## H-terminated Ge(111) (one H per surface Ge atom), etch step (*Ge)Si(OH)3 + H2O(g) → *GeH + Si(OH)4(g) (H2O breaking the last Si-Ge back bond), 1.25 nm² cell
HSE06-D3(BJ)//r2SCAN+rVV10 with a ωB97M-V cluster correction results
remark: r2SCAN+rVV10 missed its lab check on barriers
Ea (from the adsorbed state): 1.22 eV
ΔETS vs. isolated reactants: 0.76 eV
backward barrier from the surface-bound products: 1.65 eV

## amorphous SiO2 with 1.4 free OH per nm², etch step (*O)3Si(OH) + HCl(g) → (*O)3SiCl + H2O(g) (HCl replacing OH), at the Si that starts bonded to O at 1.62, O at 1.64, O at 1.64 and O at 1.66 Å, whose 1.62 Å bond breaks, 1.45 nm² cell
HSE06-D3(BJ)//r2SCAN+rVV10 with a ωB97M-V cluster correction results
remark: r2SCAN+rVV10 missed its lab check on barriers; one patch of a glass that a learned potential made; one site of one small amorphous model; other bonds change too; the surface is metastable, as it has a lower form
Ea (from the adsorbed state): 1.29 eV
overall energy barrier (largest increase from any state to a subsequent one, including desorption): 1.29 eV